DFT results

HSE06 ΔSCF on r²SCAN geometries predicts that a nearest-neighbor Lu_Hf–Y_Hf pair in monoclinic hafnium oxide (P2_1/c, No. 14) (charge 0, atom: Lu with 7 O at 2.13 to 2.32 Å, part of the defect) (remark: such values missed their lab check, which had only other elements) has a ΔE_B(Lu 4d) relative to Lu_Hf (q = -1) of 0.59 eV.